| Crystal | Case | Theory | Remark | Length of its F-Zn bond to the surface (before the kick) [Å] | Bader charge of the kicked F (before the kick) [e] | Mean Bader charge of the Zn bonded to it (before the kick) [e] |
|---|---|---|---|---|---|---|
| a-InGaZnO4 with OH (reconstructed) + 5.2 HF nm⁻² | recoil ejection of F from the surface, fluorine at a depth of 0.69 Å from the slab's highest atom, attached through 1 F–Zn bond, recoiling perpendicularly outward, 0 K, 1.16 nm² cell | DFT (r2SCAN) | a learned potential made the glass | 2.03 | -0.79 | 1.41 |